Calculated properties

When LaGaSc2O6 (space group R3) is calculated with PBE (remark: doubtful), the electron effective mass is 3.55 m₀.
When Bi$_{2}$Sn$_{2}$Ni$_{3}$ (space group Cm) (-3% biaxial strain parallel to (010)) is calculated with MACE-MPA-0 (machine-learned potential), the V/N is 19.3 Å³ per atom.
We ran PET-OMat-S (machine-learned potential) on SnCoCuPd (space group P3m1) and found that its V/N is 16.7 Å³ per atom.
We ran PBE on ordered Ta$_{0.2}$Nb$_{0.8}$P (space group R$\bar{3}$m) (under an applied pressure of 12 GPa) and found that its unit-cell edge length a is 3.500 Å, its lattice parameter c is 43.30 Å, its crystal density is 7.670 g cm⁻³, its mean nearest-neighbour (NN) spacing is 2.479 Å and its average of the 6 shortest interatomic distances from the P site is 2.483 Å.